## tetragonal CrRh2Co(1 0 0) surface (space group I4/mmm), 7.4 Å film
DFT-PBEsol results
remark: doubtful
surface energy σ: 2.93 J/m^2

## Mg2LaAs2, (10-11) film, about 10 Å thick (on the ordered crystal's own axes), with P for the outermost As
DFT-HSE06 results
average DOS within approximately ±0.2 eV of the Fermi level: 0.406 states/eV per atom

## HBiSe2O6 (space group Cmc21), neutral Bi-on-Se antisite (site 2 of 2), 60-atom cell
TASK results
net magnetic moment of the simulation cell (spin only): 1.006 μB
maximum site-projected spin moment: 0.194 μB

## powellite (calcium molybdenum oxide), (1 0 1) facet, 4.7 Å film
DFT-r2SCAN results
surface energy σ: 0.54 J/m^2

## BaMg2Sb2 (space group C2/c), Te substituting for Sb, 1 in 16
DFT-HSE06 results
calculated largest eigenvalue gap in the neighborhood of the Fermi level: 1.375 eV
maximum site-projected spin moment: 0.022 μB

## Ca2IrPt3Al4 (space group C222), Ga substituting for Al (site 1 of 3), 1 in 12
DFT-PBEsol results
average DOS within approximately ±0.4 eV of the Fermi level: 0.418 states/eV per atom

## monoclinic Co3Pt2Cu7 (space group P2/m)
EAM (force field) results
bulk modulus K: 160 GPa

## hexagonal MoNiCu(11-20) surface (space group P-6m2), 4.1 Å film
DFT-PBEsol results
surface energy σ: 2.52 J/m^2

## tetragonal tungsten digermanide (space group I4/mmm), tungsten-site sodium, 1 in 9
DFT-PBEsol results
average DOS within approximately ±0.4 eV of the Fermi level: 0.245 states/eV per atom

## TaMnTe2, sheet
DFT-HSE06 results
remark: doubtful
work function: 4.34 eV

## orthorhombic BaSrZnP2(0 1 0) surface (space group Cmc21), 8.3 Å film
DFT-PBEsol results
conduction band minimum below the vacuum level: 1.70 eV

## tetragonal LaCoBN (space group P4/nmm)
DFT (LDA) results
average DOS within approximately ±0.2 eV of the Fermi level: 0.280 states/eV per atom

## Pt2BiSb (space group P-6m2), neutral Bi vacancy, 32-atom cell
HSE03 results
average DOS within approximately ±0.4 eV of the Fermi level: 0.453 states/eV per atom

## 24R-carborundum (space group R3m), silicon-site tungsten (site 4 of 8), 12.5% W
DFT-PBEsol results
remark: doubtful
net magnetic moment of the simulation cell (spin only): 0.113 μB
maximum site-projected spin moment: 0.021 μB

## tetragonal La8SiSb5 (space group I-4), neutral antisite silicon on the antimony sublattice (site 1 of 2), 28-atom cell
DFT-HSE06 results
remark: doubtful: the average over energy may be far from the value at the Fermi level itself, and can even change the other way
average DOS within approximately ±0.4 eV of the Fermi level: 0.766 states/eV per atom

## hcp aluminium (space group P63/mmc)
DFT-r2SCAN results
cell length a: 2.810 Å
c-axis length: 4.684 Å

## chalcopyrite copper aluminium disulphide, aluminum-site zirconium, 1 in 10
MS1 results
calculated largest eigenvalue gap in the neighborhood of the Fermi level: 1.132 eV
calculated energy separation between the highest filled and lowest empty states: 0.790 eV
experimental value: undoped CuAlS2 (chalcopyrite, I-42d): band gap = 3.49 eV (300 K, direct, electroreflectance)

## monoclinic La8AsP3Se4 (space group C2)
optPBE-vdW results
average DOS within approximately ±0.4 eV of the Fermi level: 0.448 states/eV per atom

## cubic TiMo3 (space group Fm-3m)
AM05 results
average DOS within approximately ±0.4 eV of the Fermi level: 0.816 states/eV per atom

## orthorhombic Au2Al(0 1 0) surface (space group Cmc21), 13.3 Å film
DFT-r2SCAN results
work function: 4.74 eV

## orthorhombic Mg2Y3Au2AgIn(1 1 0) surface (space group Amm2), 3.8 Å film
DFT-PBEsol results
surface energy σ: 1.31 J/m^2

## triclinic Ta3Nb2TiC6 (space group P1)
r2SCAN+SOC results
average DOS within approximately ±0.4 eV of the Fermi level: 0.318 states/eV per atom

## tetragonal Rh2PtAl (space group I-4m2), aluminum-site lead, 1 in 8
DFT (LDA) results
average DOS within approximately ±0.4 eV of the Fermi level: 1.023 states/eV per atom

## trigonal NbW3Mo2C3 (space group P3m1), neutral molybdenum vacancy defect (site 1 of 2), 36-atom cell, from the pure elements
SevenNet-0 (machine-learned potential) results
formation energy: 2.22 eV